{"formula": "ordered Ge₁.₅Si₁.₅N₄", "sg": "R3̄m", "case": "neutral nitrogen vacancy (VN) (next to 3 Ge and 1 Si), 28-site supercell, all Δμ = 0 relative to the elemental phases", "xc": "DFT (r2SCAN)", "E_f [eV]": 4.24}
{"formula": "rock-salt indium mononitride", "sg": "Fm3̄m", "case": "(001) facet, 7.0-Å-thick slab", "xc": "DFT-PBEsol", "average nearest-neighbour interatomic distance [Å]": 2.302, "distance between the top and bottom atomic planes of the slab [Å]": 4.612, "shortest interatomic distance [Å]": 2.298}
{"formula": "theta-CuGa₂", "case": "(001) facet, 17.3-Å-thick slab", "xc": "rSCAN", "near-Fermi-level density of states (DOS, window half-width ≈ 0.2 eV) [states/eV per atom]": 0.354}
{"formula": "CuZnO₂", "case": "(110) thin film, ~8 Å thick ({110} of the parent tetragonal lattice)", "xc": "DFT-PBEsol", "a [Å]": 3.437, "b [Å]": 7.762, "average nearest-neighbour interatomic distance [Å]": 1.882, "out-of-plane distance between the outermost atoms [Å]": 5.967}
{"formula": "ordered Sn₀.₄Si₀.₆", "sg": "C2/m", "case": "tin-site antimony (SbSn) (next to 1 Si and 3 Sn), 1 in every 12 substituted", "xc": "DFT (r2SCAN)", "ΔE_sub [eV]": 0.38}
{"formula": "Mo₃InSe₃", "sg": "P6₃/m", "case": "(0001) facet, 11.1-Å-thick slab", "xc": "DFT-PBE", "workfunction [eV]": 4.30}
{"formula": "zircon-type hafnium(IV) silicate", "case": "(110) facet, 11.7-Å-thick slab", "xc": "DFT-PBE", "theoretical direct gap E_g,dir [eV]": 4.497}
{"formula": "CrCdSTe", "sg": "P3m1", "case": "(11-20) surface, 7.6 Å film", "xc": "DFT-PBEsol", "electron affinity (EA) [eV]": 4.44}
{"formula": "Co₃NiSi₈", "sg": "Cmmm", "case": "cobalt-site ruthenium (RuCo) (site 2 of 2), 1 in every 6 substituted", "xc": "AM05", "near-Fermi-level density of states (DOS, window half-width ≈ 0.4 eV) [states/eV per atom]": 0.285}
{"formula": "dititanium carbide (Ti₂C)", "sg": "Fd3̄m", "xc": "DFT (LDA)", "near-Fermi-level density of states (DOS, window half-width ≈ 0.4 eV) [states/eV per atom]": 0.550}
{"formula": "InAlPAs", "sg": "Pmm2", "case": "Si substituting for P, 1 in 8", "xc": "PET-OMAD-S (machine-learned potential)", "ΔE_sub [eV]": 1.65}
{"formula": "NiCuAl", "sg": "Imm2", "case": "(100) facet, 9.7-Å-thick slab", "xc": "DFT-PBE", "near-Fermi-level density of states (DOS, window half-width ≈ 0.2 eV) [states/eV per atom]": 0.501}